When electrons in Na2TeO3 (P21/c) is calculated with HSE06 + spin-orbit coupling, the maximum PF/τ at 300 K is 8.6 ×10¹⁰ W/(m K² s), the maximum PF/τ at 600 K is 21 ×10¹⁰ W/(m K² s) and the maximum PF/τ at 900 K is 32 ×10¹⁰ W/(m K² s).
We ran r2SCAN on MgZn₂BeO₄ (No. 121) and found that its ε_∞ is 3.50, its ionic contribution to the dielectric constant is 4.24, its refractive index is 1.87, its birefringence Δn is 0.004, its reflectance R (hν < E_g) is 0.092 and its high-frequency polarizability α_∞ is 8.97 Å³ per formula unit.
We ran r2SCAN+U on HfVO₄ (No. 13) and found that its calculated min. direct gap is 1.35 eV and its calculated band-gap energy (incl. SOC) is 1.18 eV.
We ran r2SCAN + spin-orbit coupling on La₃Ga₄Cl (No. 140) (remark: The undoped crystal's own electrons and holes change the coefficient by 10 μV/K or more up to 10²¹ per cm³ at 300 K, up to 10²¹ at 600 K and up to 10²¹ at 900 K, and the second set's often at heavier doping and lower temperature too. Those values, of which some even have their sign reversed, hang on the overlap, and on giving electrons and holes the same relaxation time. r2SCAN can close a real gap. HSE06 gives these bands no gap) and found that its undoped electrical conductivity over relaxation time along the a axis at 300 K is 120 ×10¹⁸ per Ω m s, its undoped electrical conductivity over relaxation time along the a axis at 600 K is 120 ×10¹⁸ per Ω m s, its undoped electrical conductivity over relaxation time along the a axis at 900 K is 120 ×10¹⁸ per Ω m s, its intrinsic c-axis conductivity normalised by the relaxation time τ at 300 K is 160 ×10¹⁸ per Ω m s, its intrinsic c-axis conductivity normalised by the relaxation time τ at 600 K is 160 ×10¹⁸ per Ω m s and its intrinsic c-axis conductivity normalised by the relaxation time τ at 900 K is 150 ×10¹⁸ per Ω m s.